First-principles data

tetragonal Al₂Cu [I4/mcm, #140], suspended (110)-oriented film, 0.99 nm in thickness,, 9-atomic-layer slab with two Al-terminated surfaces, each cleaved 1.35 Å above the underlying Al layer, top side carrying an ordered Cl adlayer of 4.9 × 10¹⁴ atoms/cm²; RPBE on rescaled r2SCAN geometries (remark: not checked against measurements); adsorption energy per Cl atom (against ½ Cl2, negative if bound, without zero-point energy): -2.23 eV